DFT results

Task: estimate the DFT (r2SCAN) result for CaIn2Ga2(100) surface (I4/mmm) (slab thickness = 4.6 Å) (remark: doubtful).
Answer: density of states within about 0.2 eV of the Fermi level 0.506 states/eV per atom

Task: estimate the DFT (PBEsol) result for CaMnOS (Cmc21) (remark: not the ground state).
Answer: volume 17.8 Å³/atom

Q: What does SevenNet-0 (machine-learned potential) give for Sr2LiAg3Al2Se8 (P2) (remark: doubtful: it relaxed to a cell whose proportions differ from the given one's by over 8%)?
A: The transverse speed of sound in a polycrystal is 1.426 km/s and the elastic Debye temperature is 161.4 K.

Task: estimate the DFT (PBEsol) result for FeCo2Pt5Ni2(110) surface (P2/m) (slab thickness = 4.6 Å).
Answer: magnetic moment 1.06 μB/atom

Task: estimate the vdW-DF-cx result for MgCu2GeSe4 (I-42m).
Answer: calculated gap between filled and empty levels 0.176 eV

Q: What does DFT (PBEsol) give for CaAsP2 (P-1)?
A: The formation energy is -0.64 eV/atom.

Q: What does HISS+SOC give for a film with its surfaces parallel to the (110) planes of yttrium disilicide (YSi2) (approximately 8 Å thick)?
A: The work function is 3.87 eV.

Q: What does DFT (r2SCAN) give for a neutral C interstitial defect in Sc2CoNiGa10 (P4/mmm) (vs. pure elements, 28 atoms/cell)?
A: The formation energy is 1.96 eV.

Q: What does DFT (PBEsol) give for Pt substituting for Si in MgSiO3 post-perovskite (Cmcm) (16.7% Pt)?
A: The calculated widest gap near the Fermi level is 2.402 eV and the calculated gap between filled and empty levels is 2.402 eV.
Experiment gives undoped MgSiO3 (enstatite, Pbca) a band gap of 8.8 eV (300 K, normal-incidence specular reflectance).

Task: estimate the optPBE-vdW result for Sb at the Te position (site 3 of 4) in Cd6SSeTe4 (P3m1) (1 in every 12 substituted) (remark: doubtful: the moment doesn't fit the electron count, so bands are partly filled on this k-mesh).
Answer: net spin moment of the cell 0.554 μB and largest spin moment on one atom 0.088 μB

Task: estimate the hybrid DFT (HSE06) result for a film with its surfaces parallel to the (10-10) planes of YNb2B6 (~14 Å thick ({11-20} of the parent hexagonal lattice), outermost Nb replaced by Ta).
Answer: work function 5.34 eV

Task: estimate the hybrid DFT (HSE06) result for Ga at the Cd position in chalcopyrite cadmium germanium arsenide (I-42d) (1 in every 8 substituted).
Answer: substitution energy 0.55 eV

Q: What does hybrid DFT (HSE06) give for the (001) surface plane of padmaite (PdBiSe) (slab thickness = 6.4 Å)?
A: The calculated smallest direct gap is 0.796 eV.

Task: estimate the HLE16 result for an atomically thin sheet of WMo3Se4Te4 (Cm) (1 monolayer).
Answer: calculated band gap 1.25 eV

Q: What does r2SCAN+SOC give for a neutral Ga interstitial in Y3TiGa12 (P4/mmm) (32-atom cell, from the pure elements)?
A: The formation energy is 0.46 eV.

Task: estimate the MACE-MPA-0 (machine-learned potential) result for Sn at the Al position (11-fold site) in Pt2Al3 (P-3m1) (1 in every 27 substituted).
Answer: substitution energy 1.35 eV

Task: estimate the HSE03 result for the (100) surface of BaMnP (P4/nmm) (9.4 Å film) (remark: doubtful: it includes the strain energy of another functional's geometry).
Answer: surface energy 0.68 J/m2

Q: What does DFT (r2SCAN) give for Ru at the W position in scheelite-type barium tungstate (1 in every 4 substituted)?
A: The net spin moment of the cell is 2 μB and the largest spin moment on one atom is 0.926 μB.

Q: What does rev-vdW-DF2 give for Ga2SiO5 (Cmcm)?
A: The calculated band gap is 3.23 eV.

Q: What does DFT (r2SCAN) give for Ga4As3Sb (Cm)?
A: The lattice constant a is 7.088 Å, the lattice constant b is 4.092 Å and the lattice constant c is 26.88 Å.

Q: What does DFT (r2SCAN) give for Pt at the Zn position in hexagonal zinc telluride (P63mc) (1 in every 18 substituted) (remark: doubtful: a missing or small moment may come from starting with too little spin, or none)?
A: The lattice constant a is 4.291 Å, the lattice constant c is 7.138 Å, the mean distance from the doped site to its 4 nearest neighbours is 2.621 Å and the change in volume per atom is -0.473 %.

Task: estimate the DFT (r2SCAN) result for SrZrSb2O8 (Cmmm).
Answer: electron effective mass 0.36 m_e

Q: What does HISS give for a neutral Ta vacancy (site 5 of 7) in Ta13Nb3 (Amm2) (supercell of 32 atoms) (remark: doubtful)?
A: The density of states within about 0.4 eV of the Fermi level is 0.919 states/eV per atom.

Task: estimate the MVS result for an atomically thin sheet of rhombohedral arsenic(III) telluride (2L).
Answer: electron affinity 4.09 eV

Q: What does DFT-LDA give for a neutral C vacancy (site 3 of 6) in GeSiC3 (Cm) (vs. pure elements, 30 atoms/cell) (remark: doubtful: it includes the strain energy of another functional's geometry)?
A: The formation energy is -1.51 eV.

Task: estimate the N12-SX result for Hf5FeSb2 (C2/c).
Answer: density of states within about 0.4 eV of the Fermi level 0.616 states/eV per atom

Task: estimate the DFT (PBEsol) result for Pb5SSe3Te(100) surface (I4mm) (slab thickness = 6.5 Å).
Answer: surface energy 0.47 J/m2

Task: estimate the hybrid DFT (HSE06) result for Ag at the Cd position in Mg2CdZnS4 (I-42m) (1 in every 5 substituted).
Answer: lattice constant a 5.719 Å, lattice constant c 11.01 Å, mean distance from the doped site to its 4 nearest neighbours 2.508 Å and change in volume per atom -0.469 %

Q: What does DFT-LDA give for Sn3Ge2 (Imma)?
A: The calculated band gap is 0.00 eV.

Task: estimate the SCAN+rVV10 result for IrNi(10-10) surface (R-3m) (slab thickness = 6.1 Å) (remark: doubtful: it includes the strain energy of another functional's geometry).
Answer: surface energy 3.13 J/m2

Q: What does vdW-DF3-opt1 give for YScPd2 (Fm-3m)?
A: The density of states within about 0.2 eV of the Fermi level is 0.672 states/eV per atom and the mean Fermi velocity is 5.952 10⁵ m/s.

Q: What does TASK give for Ba2InSe4 (P21/m)?
A: The density of states within about 0.4 eV of the Fermi level is 0.071 states/eV per atom.